Within DD-RSH-CAM, Br<sub>O</sub> in zircon-type hafnium(IV) silicate is found to have a distance from the Br atom to its nearest neighbour, Si (charge +1) of 2.15 Å, a displacement of the Br atom from the lattice site (charge +1) of 0.37 Å, a distance from the Br atom to its nearest neighbour, Hf (charge -1) of 2.44 Å and a displacement of the Br atom from the lattice site (charge -1) of 0.30 Å.